First-principles data

r²SCAN+rVV10 predicts that an isolated Ru adatom at the B-type step (triangular microfacet) on Ag(111) (remark: this method missed its lab check on barriers; the adatom is metastable, as it's lower once it enters or rearranges the surface) has an energy barrier for adatom hops across the upper terrace of 0.022 eV, an Ea for hopping along the step foot of 0.466 eV, a step-down diffusion barrier via the hopping mechanism, relative to the upper-edge site of 0.609 eV, a saddle-point energy for hopping down the step relative to the terrace-diffusion saddle point of 0.591 eV, an exchange barrier for interlayer transport down the step, measured from the upper-edge site of 0.027 eV and an Ehrlich–Schwöbel barrier via atomic exchange (saddle-point energy at the step minus that on the terrace) of 0.009 eV.

r²SCAN+rVV10 gives an isolated Ag adatom at the B-type step (triangular microfacet) on Pd(111) (remark: this method missed its lab check on barriers; the slab's magnetism may be an artefact) an energy barrier for adatom hops across the upper terrace of 0.078 eV, an Ea for hopping along the step foot of 0.374 eV, a step-down diffusion barrier via the hopping mechanism, relative to the upper-edge site of 0.543 eV, a saddle-point energy for hopping down the step relative to the terrace-diffusion saddle point of 0.515 eV, an exchange barrier for interlayer transport down the step, measured from the upper-edge site of 0.408 eV and an Ehrlich–Schwöbel barrier via atomic exchange (saddle-point energy at the step minus that on the terrace) of 0.380 eV.

DFT (PBEsol) gives an isolated Hf adatom at the B-type step (triangular microfacet) on Cu(111) (remark: the same calculation in r2SCAN+rVV10 missed its lab check on barriers; the adatom is metastable, as it's lower once it enters or rearranges the surface) an energy barrier for adatom hops across the upper terrace of 0.056 eV, an Ea for hopping along the step foot of 0.224 eV, a step-down diffusion barrier via the hopping mechanism, relative to the upper-edge site of 1.165 eV, a saddle-point energy for hopping down the step relative to the terrace-diffusion saddle point of 1.108 eV, an exchange barrier for interlayer transport down the step, measured from the upper-edge site of 0.053 eV and an Ehrlich–Schwöbel barrier via atomic exchange (saddle-point energy at the step minus that on the terrace) of -0.003 eV.

RPBE predicts that an isolated Ni adatom at the B-type step (triangular microfacet) on Ir(111) (remark: the same calculation in r2SCAN+rVV10 missed its lab check on barriers) has an energy barrier for adatom hops across the upper terrace of 0.196 eV, an Ea for hopping along the step foot of 0.542 eV, a step-down diffusion barrier via the hopping mechanism, relative to the upper-edge site of 0.353 eV, a saddle-point energy for hopping down the step relative to the terrace-diffusion saddle point of 0.129 eV, an exchange barrier for interlayer transport down the step, measured from the upper-edge site of 0.913 eV and an Ehrlich–Schwöbel barrier via atomic exchange (saddle-point energy at the step minus that on the terrace) of 0.689 eV.

r²SCAN+rVV10 gives an isolated Ni adatom at the B-type step (triangular microfacet) on Hf(0001) (remark: this method missed its lab check on barriers; the program warned about an electronic state; the slab's magnetism may be an artefact) an energy barrier for adatom hops across the upper terrace of 0.174 eV, a saddle-point energy for hopping down the step relative to the terrace-diffusion saddle point of 1.120 eV and an Ehrlich–Schwöbel barrier via atomic exchange (saddle-point energy at the step minus that on the terrace) of 0.286 eV.